Computed values

crystal; symmetry; case; theory; remark; result
OAc-loss channel giving rearranged [Cu(OAc)]⁻ in gas-phase DEA to Cu(OAc)₂; -; -; B2GP-PLYP-D3(BJ)//ωB97X-D3(BJ); not checked against measurements; 0 K thermochemical limit for the reaction 1.91 eV
gas-phase dissociative electron attachment e⁻ + TiCpH2 → TiCpH + H⁻; -; -; CCSD(T)//ωB97X-D3(BJ); not checked against measurements; 0 K thermochemical limit for the reaction 1.81 eV
m-HfO₂(-111) fluorinated to 18.3 F atoms/nm²; -; one impact of a neutral 25 eV Ar atom, incident along the normal, aimed at a point 0.1 Å from the highest atom, which is F, on a line that passes 0.08 Å from F 1.8 Å above the top and 0.69 Å from Hf at the top, slab at 0 K; r2SCAN meta-GGA; "not checked against measurements; one trajectory, not a mean"; post-impact energy of the relaxed slab and all species leaving it, kinetic energy excluded, with respect to the original slab and the isolated projectile 0.98 eV
gaseous Ni(EtCp)2; -; -; ωB97M-V//ωB97X-D3(BJ); -; 2S+1 (ground state) 3
cyclo[CH₂CH₂CH₂CHCH₂CH₂CHCH] surface species on ruthenium (0001); -; -; r2SCAN+rVV10//rev-vdW-DF2; the same calculation in rev-vdW-DF2 missed its lab check; formation energy w.r.t. CH₄(g) + H₂(g) 6.02 eV
α-quartz silicon(IV) oxide; P3₂21; interstitial Au atom, μ_tot(q = +1) = 0 μB, μ_tot(q = 0) = 1 μB; HISS; "one charge is never the lowest (negative U); from an extrapolated curve; such barriers missed their lab check, and real ones can be far lower"; electron capture barrier Eb (classical, CCD, initial charge state q = +1) 0.12 eV
gas-phase ligand-exchange pathway from Ni(tmeda)Cl₂ + SiH₂Cl₂ to NiH(tmeda)Cl + SiHCl₃; -; tmeda: tetramethylethylenediamine; r2SCAN-D4//ωB97X-D3(BJ); "not checked against measurements; a ground state's spin is unsure"; ΔrH(298 K) 71.0 kJ mol⁻¹
F at an interstitial site in amorphous In-Ga-Zn oxide (In:Ga:Zn = 4:1:1 at. ratio); -; fluoride site at q = -1, F–In bond lengths 2.08, 2.15 and 2.26 Å, EF at the CBM, referenced to ½F₂; HSE06 hybrid DFT; "a learned potential made the glass; not checked against measurements; one site in one model"; formation energy at charge -1 -2.70 eV
InGaZnO4; P2/m; Si on Ga's site next to Zn on Ga's site, Ga and Zn ordered in rows, charge +1, spin 1/2, about C1 symmetry, nucleus: O with 2 Ga at 1.91 to 2.14 Å and 2 Zn at 1.98 to 2.01 Å, 2.64 Å from the atom with the most spin; HSE06 hybrid DFT; -; "¹⁷O A-tensor eigenvalue of smallest magnitude -0.32 MHz; ¹⁷O principal hyperfine coupling constant (middle by magnitude) -0.39 MHz; ¹⁷O principal hyperfine coupling constant (largest in magnitude) -33.9 MHz; core-polarisation term of the isotropic ¹⁷O HFCC 9.28 MHz"
Al5W; P6322; r2SCAN structure; HSE06 + Boltzmann transport with a constant mean free path; the same calculation in r2SCAN missed its lab check; "apparent charge-carrier density from the modulus of the mean Hall constant at 295 K 1.92 ×10²² cm⁻³; Hall mobility at 295 K divided by the mean free path in nm 1.28 cm²/(V s)"
SrTiO₃ (perovskite, 4 f.u. cell, 1 Ga in place of Ti, 1 F in place of O); -; min-energy config. found, stress = 0, SG Pm; HSE06 on r2SCAN+rVV10 geometries; not checked against measurements; calculated energy band gap 3.43 eV
β-Si₃N₄(0001) surface with 6.0 NH₂ and 6.0 NH groups per nm²; -; "O atom (in C3H9AlNO; bonded to C and Al; accepting 2 H bonds from N) of the adsorbed product of the step N-AlMe(OiPr)* + NH3 → N-Al(NH2)(OiPr)* + CH4 (earlier: AlMe2(OiPr) monomer binds at N-H and loses Me as CH4), adsorbed at an areal density of 0.67/nm²"; r2SCAN on r2SCAN+rVV10 geometries; the product may have lower forms; "Bader charge on O in the ground state -1.35 e; final-state Bader charge of O, including the core-hole charge -0.78 e; adsorbate's uptake of Bader electrons in response to core ionisation (overstates the charge transfer) 0.16"
Si(001)-(2×1) slab with the remaining surface sites passivated by hydrogen; -; band of the symmetric Si-H stretch of SiH3 bonded to Ge (2 modes per cell) at the reacting site after the step Si2H6(g) → SiH3* + SiH3* (at neighbouring atoms of two dimers in one row (bare Ge and bare Ge)), 2.4 nm² surface cell; DFT (PBEsol); the product may have lower forms; intensity-weighted average harmonic wavenumber 2127 1/cm
the gas-phase dissociation GaBr3(C2H4) → GaBr2(C2H4) + Br; -; -; B2GP-PLYP-D3(BJ)//ωB97X-D3(BJ); not checked against measurements; bond dissociation energy D_0 3.54 eV
gas-phase reaction of MoOF₄ with SiH₃N(CH₃)₂ to give MoO(N(CH₃)₂)F₃ and SiH₃F; -; -; CCSD(T)//ωB97X-D3(BJ); not checked against measurements; ΔrH(298 K) -91.9 kJ mol⁻¹
the reaction HI* → H* + I* on Ru/Si-terminated CsCl-type RuSi(110); -; -; RPBE//rev-vdW-DF2; not checked against measurements; ΔE of reaction with adsorbates at infinite separation -1.16 eV
molybdenum; Im-3m; Mo vacancy diffusion, path: a nearest-neighbour hop; r2SCAN meta-GGA; the same calculation in PBEsol missed its lab check; "ΔVm (> 0 if the migration barrier rises under compression) 0.2 Å3; dE_m/dε for in-plane biaxial strain, (110) plane (ε > 0 in tension, min. over orientations) -45 meV/%; biaxial strain sensitivity of the activation energy for migration, (110) plane, tension positive, signed maximum over orientations 39 meV/%; change in migration barrier per unit tensile strain, uniaxial stress along [100] -1 meV/%"
Rh; Fm-3m; randomly placed interstitial H atoms, 5.8 per 100 lattice sites; r2SCAN on PBEsol geometries; -; "approximate Rh share of the projected DOS at the Fermi level 100 %; approximate H share of the projected DOS at the Fermi level 0.0 %"
amorphous mixed oxide of indium, gallium and zinc in the atomic proportions 3:1:2; -; "Zn atom (bonded to 4 O; 2.48 Å from the defect) at interstitial H (charge -1; as a hydroxyl; nearest metals Zn at 2.3 Å, Zn at 2.5 Å, In at 2.6 Å, In at 2.6 Å and In at 2.9 Å)"; r2SCAN meta-GGA; "such values missed their lab check; a learned potential made the glass; it may ionize in a larger cell; metals trap two of the electrons, and in HSE06 such forms are almost never as stable as charge +1"; "⁶⁷Zn NQCC (C_Q) -18.5 MHz; electric-field-gradient (EFG) asymmetry η 0.13"
nickel disilicide; Fm-3m; Si_Ni–Ni_i defect pair, lowest-energy configuration found; RPBE + dilute-defect thermodynamics; "not checked against measurements; which defect holds an off-stoichiometry is unsure"; "Arrhenius formation energy at 300 °C at exact stoichiometry 3.02 eV; effective formation energy at 300 °C with 0.2 at.% excess Ni 3.33 eV; effective formation energy at 300 °C with 0.2 at.% excess Si 2.67 eV"
SrF₂(111) slab; -; reaction Sr* + 2 F* + 2 Sn(acac)2(g) → Sr vacancy + Sr(acac)2(g) + 2 SnF(acac)(g) at a top Sr atom (originally bonded to 7 F), 1.29 nm² supercell; ωB97M-V//r2SCAN+rVV10; r2SCAN+rVV10 missed its lab check on which materials etch; energy change of the overall reaction per etched atom 5.42 eV
alpha-aluminium oxide; -; N-on-O substitution complexed with an Al monovacancy, charge -3, spin 1/2, about C1 symmetry, nucleus: N with 3 Al at 1.82 to 1.89 Å, part of the defect and with the most spin; DD-PBE0 on HSE06 geometries; -; "isotropic part of the nitrogen-14 hyperfine tensor 24.3 MHz; dipolar hyperfine coupling T of ¹⁴N (A∥ = A_iso + 2T) 40.2 MHz; ¹⁴N quadrupole coupling constant e²qQ/h 6.19 MHz; Voronoi spin population of the atom 0.881 electrons"
a-InZnO (In:Zn = 2:1); -; In atom (bonded to 6 O at 2.09 to 2.39 Å), pristine structure from quench run 1; r2SCAN meta-GGA; "such values missed their lab check, which had only other elements; a learned potential made the glass"; "C_Q (e²qQ/h) of ¹¹⁵In 262 MHz; electric-field-gradient (EFG) asymmetry η 0.63"
Sn₃Zr₅N; P6₃/mcm; r2SCAN-relaxed structure; LAK; -; "G/A (ballistic) across (0001) 0.355 ×10¹⁵ S/m²; G/A (ballistic) across (10-10) 0.239 ×10¹⁵ S/m²; G/A (ballistic) across (11-20) 0.241 ×10¹⁵ S/m²; G/A (ballistic) across (10-11) 0.326 ×10¹⁵ S/m²"
gaseous La(SiH3)Cl2; -; name: dichloro(silyl)lanthanum; ωB97M-V//ωB97X-D3(BJ); -; "La 5d weight in the excess-electron MO of the relaxed anion 54 %; La 6s weight in the excess-electron MO of the relaxed anion 36 %; weight of the relaxed anion's excess-electron orbital outside the span of the occupied free-atom shells 10 %; excess-electron orbital RMS radius (optimised anion) 2.3 Å"
Ga₂O₃ in the amorphous state; -; "O atom (bonded to 3 Ga; 2.28 Å from the defect) at interstitial H (charge -1; as H on metal; nearest metals Ga at 1.6 Å, Ga at 2.4 Å, Ga at 2.6 Å, Ga at 2.9 Å and Ga at 2.9 Å)"; r2SCAN meta-GGA; "not checked against measurements; a learned potential made the glass; the structure isn't a minimum in HSE06; usually not the lowest form at this charge; without the cell's charged background, about 0.2 eV higher per unit of positive charge; with the core hole its sign may differ"; "initial-state O 1s core-level shift (CLS) from the mean O binding energy in the defect-free film -0.11 eV; initial-state contribution to the O 1s binding energy shift, referenced to the same atom with no defect present -0.17 eV"
H-terminated Si₀.₇₅Ge₀.₂₅(001)-(2×1), pseudomorphically strained to Si (−1.0%); -; reaction SiH2(g) + H* → SiH3* (insertion in a surface bond) at a surface Si atom, 2.36 nm² supercell; rev-vdW-DF2//r2SCAN+rVV10; "not checked against measurements; a structure isn't fully relaxed; one random arrangement of the alloy"; E(product) − E(separated reactants) -2.76 eV
Co(0001) (clean surface); -; "MoCl5 adsorbed on a full inhibitor layer of acetic acid (bound by AcOH → C2H3O2* + ½ H2; 6.8 per nm²), less one molecule per cell,, surface cell area 1.47 nm²"; transition-state theory on r2SCAN+rVV10; "not checked against measurements; it binds more strongly between the inhibitors; the adsorbed precursor is ionized, so this holds only at about one per cell; with estimated vibrations"; "kB T² d ln k_des/dT for molecular desorption at 400 °C 1.77 eV; log10 of the prefactor of molecular desorption in s⁻¹ at 400 °C 16.8; log10 of the first-order rate constant for molecular desorption in s⁻¹ at 250 °C -0.2; log10 of the first-order rate constant for molecular desorption in s⁻¹ at 400 °C 3.6; log10 of the first-order rate constant for molecular desorption in s⁻¹ at 550 °C 6.0"
Ir(EtCp)(cod) adsorbed on Al/Ir-terminated IrAl(110); -; cod: 1,5-cyclooctadiene; r2SCAN+rVV10//rev-vdW-DF2; the same calculation in rev-vdW-DF2 missed its lab check; "adsorption energy, with more negative values meaning stronger binding -1.15 eV; reaction energy of formation from solid iridium, gaseous CH₄ and gaseous H₂ 16.12 eV"
the gas-phase reaction [Lu(OEt)3]2 → 2 Lu(OEt)3; -; -; r2SCAN-D4//PBE0-D3(BJ); not checked against measurements; dissociation enthalpy at 298 K 303.4 kJ mol⁻¹
a 3-atom Cu cluster on Si0.5Ge0.5(100)-(2×1), with one H on each dimer atom; -; lowest heaped or upright form; r2SCAN+rVV10; -; "d_min(Cu-Cu) in the cluster 2.31 Å; d_min to surface H 1.64 Å; Q_Bader of the cluster -0.03 e; Hirshfeld net spin population N↑ − N↓ of the cluster 0.3 μB; adhesion energy relative to the free cluster frozen in its supported geometry (positive = bound) 3.62 eV"
gas-phase reaction HfI4 + Si(OSiH3)3 → HfI3 + SiI(OSiH3)3; -; "second reactant: a molecular model of an E′ centre, which is a threefold Si with an unpaired electron; surface modeled: silica"; transition-state theory with Eckart tunneling on ωB97M-V//ωB97X-D3(BJ); "not checked against measurements; another of the model's groups binds in the highest saddle, which may lie too low; overstated, as the saddle lies below the reactants; strong spin-orbit coupling is left out"; "log₁₀ reaction probability per collision (100 °C, high-pressure limit) -5.8; log₁₀ reaction probability per collision (200 °C, high-pressure limit) -6.1; log₁₀ reaction probability per collision (300 °C, high-pressure limit) -6.2; log₁₀ reaction probability per collision (400 °C, high-pressure limit) -6.2"